Computed values

Q: What does N12 give for intermetallic HfPdBi in P$\bar{6}$2m, No. 189?
A: The heat of formation is -0.28 eV per atom.

Q: What does PBEsol give for Cd$_{3}$Hg$_{2}$S$_{2}$Te$_{3}$ in R3m, No. 160?
A: The heat of formation is -0.32 eV per atom.

Q: What does HSE06 give for Ba4PbAt4 in C2/m?
A: The heat of formation is -1.70 eV per atom.

Q: What does SOGGA11 give for intermetallic Zr$_{4}$FeRu$_{3}$Co$_{16}$ in P$\bar{4}$3m, No. 215 (remark: doubtful: it includes the strain energy of another functional's geometry)?
A: The heat of formation is -0.15 eV per atom.

Q: What does PBEsol give for BaCu2InSe3S in Cm?
A: The heat of formation is -0.72 eV per atom.

Task: estimate the PET-MAD-S 1.6 (machine-learned potential) result for magnesium mercury zinc telluride (Mg$_{2}$HgZn$_{2}$Te$_{5}$) in Imm2, No. 44.
Answer: heat of formation -0.71 eV per atom

Q: What does TM give for indium gallium aluminum antimonide (InGaAlSb$_{3}$) in Amm2, No. 38 (remark: doubtful: it includes the strain energy of another functional's geometry)?
A: The heat of formation is 0.02 eV per atom.

Q: What does TM give for intermetallic UAu$_{2}$Al$_{2}$ in Cmme, No. 67 (remark: not the ground state; doubtful: it includes the strain energy of another functional's geometry)?
A: The heat of formation is -0.26 eV per atom.